DFT-HSE06 gives gold replacing copper (Au_Cu) (next to 4 Cr and 8 Pt) in Cu3Pt4Cr (space group C2/m) (1 in 12) a density of states N(E) averaged over approximately EF ± 0.4 eV of 0.353 states/eV per atom, a total spin magnetic moment of the cell of 14.23 Bohr magnetons and a maximum atom-resolved spin moment of 3.306 Bohr magnetons.
rev-vdW-DF2 predicts that Mn8NbHf3 (space group P3m1) has a density of states N(E) averaged over approximately EF ± 0.4 eV of 1.335 states/eV per atom, a spin polarization near EF of 7.15 % and a maximum atom-resolved spin moment of 0.651 Bohr magnetons.
DFT-HSE06 gives ScV3Ru4 (space group P4/mmm) a density of states N(E) averaged over approximately EF ± 0.4 eV of 0.783 states/eV per atom.
HSE06+D3(BJ) predicts that arsenic replacing selenium (As_Se) (site 3 of 6) in MoWNbSe6 (space group Cm) (1 in 18) has a density of states N(E) averaged over approximately EF ± 0.4 eV of 0.279 states/eV per atom.
DFT-PBEsol gives neutral antisite platinum on the iron sublattice (Pt_Fe) (next to 13 Fe and 1 Pt) in PtFe8 (space group I4/mmm) (27-atom cell) a density of states N(E) averaged over approximately EF ± 0.4 eV of 0.908 states/eV per atom, a spin polarization near EF of -5.32 %, a total spin magnetic moment of the cell of 59.04 Bohr magnetons and a maximum atom-resolved spin moment of 2.534 Bohr magnetons.
DFT-PBEsol predicts that PdNiSr4Ra2O10 (space group C2/m) (remark: doubtful) has a density of states N(E) averaged over approximately EF ± 0.4 eV of 0.668 states/eV per atom.
rVV10 gives Ga substituting for Si (6-fold site) in Zr2Ni12Si7 (space group P-3) (1 in 14) (remark: doubtful: the average over energy may be far from the value at the Fermi level itself, and can even change the other way) a density of states N(E) averaged over approximately EF ± 0.4 eV of 0.537 states/eV per atom.
rev-vdW-DF2 predicts that hydrogen replacing nitrogen (H_N) (site 2 of 4) in NbTi7N8 (space group R-3m) (4.17% H) has a density of states N(E) averaged over approximately EF ± 0.4 eV of 0.424 states/eV per atom.
DFT-HSE06 gives F substituting for C in tetragonal YC2 (space group I4/mmm) (1 in 16) a density of states N(E) averaged over approximately EF ± 0.4 eV of 0.191 states/eV per atom.
optB86b-vdW gives Zr4AsSe2S3 (space group C2/m) a density of states N(E) averaged over approximately EF ± 0.4 eV of 0.430 states/eV per atom.
DFT-HSE06 gives MoTi5C4Si2 (space group P3m1) a density of states N(E) averaged over approximately EF ± 0.4 eV of 0.232 states/eV per atom.
DFT-HSE06 gives Nb3Mo4 (space group R3m) a density of states N(E) averaged over approximately EF ± 0.4 eV of 0.470 states/eV per atom.
HSEsol predicts that Al9MoNb2 (space group C2/m) has a density of states N(E) averaged over approximately EF ± 0.4 eV of 0.119 states/eV per atom, a spin polarization near EF of 13.16 % and a maximum atom-resolved spin moment of 0.546 Bohr magnetons.
DFT-HSE06 predicts that SnGaRh2Ta8 (space group P422) has a density of states N(E) averaged over approximately EF ± 0.4 eV of 0.687 states/eV per atom.
rVV10 predicts that nitrogen replacing selenium (N_Se) (next to 2 Ti and 1 Zr) in ordered Zr0.5Ti0.5Se2 (space group P2/m) (1 in 16) has a density of states N(E) averaged over approximately EF ± 0.4 eV of 0.233 states/eV per atom.
DFT-HSE06 predicts that a neutral tungsten vacancy (V_W) in Al2WTi3 (space group P4/mmm) (24-atom cell) has a density of states N(E) averaged over approximately EF ± 0.4 eV of 0.511 states/eV per atom.
DFT-r2SCAN predicts that a neutral silver vacancy (V_Ag) in AgIrMo5Ti (space group Pmm2) (32-atom cell) has a density of states N(E) averaged over approximately EF ± 0.4 eV of 0.920 states/eV per atom.
optB88-vdW predicts that Au substituting for Pt (next to 3 Al and 5 Ru) in Ru3Pt4NiAl4 (space group Cm) (1 in 12) has a density of states N(E) averaged over approximately EF ± 0.4 eV of 0.727 states/eV per atom.
DFT-r2SCAN predicts that neutral antisite copper on the platinum sublattice (Cu_Pt) (site 4 of 5) in Cu6Pt5 (space group P1) (33-atom cell) has a density of states N(E) averaged over approximately EF ± 0.4 eV of 0.615 states/eV per atom.
DFT-PBEsol gives ordered ScTe0.75Se0.25 (space group Pm-3m) a density of states N(E) averaged over approximately EF ± 0.4 eV of 0.730 states/eV per atom.
DFT-r2SCAN gives gallium replacing aluminum (Ga_Al) (next to 6 Al, 1 Pt and 7 Rh) in Al6PtRh5 (space group C2/m) (1 in 18) a density of states N(E) averaged over approximately EF ± 0.4 eV of 0.309 states/eV per atom.
r2SCAN+rVV10+SOC gives gallium replacing aluminum (Ga_Al) in AlNi4La2P3 (space group P-4m2) (1 in 4) a density of states N(E) averaged over approximately EF ± 0.4 eV of 0.534 states/eV per atom.
DFT-r2SCAN gives ordered LaAu2ZnAl0.5Ga0.5 (space group C222) a density of states N(E) averaged over approximately EF ± 0.4 eV of 0.580 states/eV per atom and an energy of mixing ΔE_mix (reference states: LaAu2ZnAl and LaAu2ZnGa, both in space group I-4m2) of -1.961 meV per atom.
DFT-HSE06 gives a neutral calcium vacancy (V_Ca) (site 1 of 2) in PtCa2Si (space group R3m) (28-atom cell) a density of states N(E) averaged over approximately EF ± 0.4 eV of 0.521 states/eV per atom.